Task: estimate the PBEsol on HSE06 geometries result for a substitutional Mn impurity at the Ga site in monoclinic Ga<sub>2</sub>O<sub>3</sub> (charge 0, spin 2, on the Ga site with 6 O at a mean 2.00 Å, about C1 symmetry, nucleus: Mn with 6 O at 1.92 to 2.21 Å, part of the defect and with the most spin).
Answer: spin density integrated over the atom's Voronoi cell 3.615 electrons

Task: estimate the PBEsol on HSE06 geometries result for interstitial W in diamond cubic Si (Fd-3m) (charge +1, spin 1/2, about C3v symmetry, nucleus: W with 10 Si at 2.43 to 2.79 Å, part of the defect and with the most spin) (remark: sensitive to the k-mesh).
Answer: spin density integrated over the atom's Voronoi cell 0.120 electrons

Task: estimate the HSE06 result for a vacancy on the P sublattice in cubic GaP (charge -2, spin 1/2, about C2 symmetry, nucleus: Ga with 3 P at 2.41 to 2.57 Å and 1 Ga at 2.84 Å, with the most spin, mean of 2 alike) (remark: this charge is never the stable one).
Answer: spin density integrated over the atom's Voronoi cell 0.161 electrons, s-orbital spin population in the atom's PAW sphere 0.093 electrons, net p-electron spin within the atom's projector augmented-wave sphere 0.042 electrons and integrated d spin density inside the atomic PAW sphere 0.004 electrons

Task: estimate the r2SCAN on HSE06 geometries result for a vacancy of Si next to interstitial H in 3C-SiC (F-43m) (3C polytype, charge 0, spin 3/2, about C3v symmetry, nucleus: C with 4 Si at 1.88 to 1.90 Å, 2.91 Å from the atom with the most spin, mean of 3 alike) (remark: a state with opposed spins is lower; not HSE06's ground state).
Answer: spin density integrated over the atom's Voronoi cell 0.046 electrons